reaction Si(CH3)3(OCH(CH2N(CH3)2)(CH3))* → Si(CH3)2(OCH(CH2N(CH3)2)(CH3))* + CH3* on Ni(111) | rev-vdW-DF2 | Si-C bond length in the transition state (breaking bond) 2.07 Å | imaginary frequency of the transition state (magnitude, rigid slab) 181 cm^-1 | Q_ads^TS (Bader, net) 0.04 e | zero-point energy correction to the forward activation energy -0.05 eV